| Formula | Symmetry | Case | Method | Remark | Result | observed |
|---|---|---|---|---|---|---|
| ScGaAl2N4 | P4mm | - | PBEsol | - | hole effective mass (harmonic mean over directions) 0.296 mₑ; Voigt–Reuss–Hill shear modulus 171.0 GPa; Young's modulus (Voigt–Reuss–Hill average) 411.1 GPa; second-order elastic constant C11 486.4 GPa; second-order elastic constant C12 44.87 GPa | - |
| AlB2N2P | #119 | - | LDA | - | hole effective mass (harmonic mean over directions) 0.393 mₑ | - |
| ScBr3 | Pm-3m | - | PBEsol | doubtful | hole effective mass (harmonic mean over directions) 1.259 mₑ | - |
| Ruddlesden-Popper Ba2SnO4 | I4/mmm | -0.8% uniaxial strain along [001] | GLLB-SC | - | hole effective mass (harmonic mean over directions) 2.007 mₑ | - |
| ordered Sc0.5Al0.5N | #166 | - | PBEsol | - | hole effective mass (harmonic mean over directions) 0.475 mₑ | - |
| B3PAsSb | #44 | - | PBEsol | - | hole effective mass (harmonic mean over directions) 0.238 mₑ; Voigt–Reuss–Hill shear modulus 116.0 GPa; Young's modulus (Voigt–Reuss–Hill average) 270.5 GPa; Poisson's ratio (Hill) 0.166; Vickers hardness (empirical model) 17.52 GPa | - |
| CsCl-type CsBr | #221 | - | PBEsol | doubtful | hole effective mass (harmonic mean over directions) 1.018 mₑ | - |
| gamma-CuI | F-43m | - | r2SCAN | - | hole effective mass (harmonic mean over directions) 0.479 mₑ | hole mass 1.4 m_e (from emission band temperature shift, exciton-electron collision emission) |
| BGaP2 | #115 | - | r²SCAN+D3(BJ) | - | hole effective mass (harmonic mean over directions) 0.243 mₑ | - |
| ordered Ga0.5Al0.5P | #115 | - | GLLB-SC | - | hole effective mass (harmonic mean over directions) 0.317 mₑ | - |
| SrCP2 | #166 | - | PBEsol | - | hole effective mass (harmonic mean over directions) 0.225 mₑ; second-order elastic constant C11 32.71 GPa; second-order elastic constant C12 26.39 GPa; second-order elastic constant C13 24.20 GPa; second-order elastic constant C33 47.21 GPa | - |
| ordered Sc0.5In0.5N | #115 | - | LDA | - | hole effective mass (harmonic mean over directions) 1.064 mₑ; Voigt–Reuss–Hill shear modulus 45.38 GPa; Young's modulus (Voigt–Reuss–Hill average) 123.7 GPa; second-order elastic constant C11 245.2 GPa; second-order elastic constant C12 84.25 GPa | - |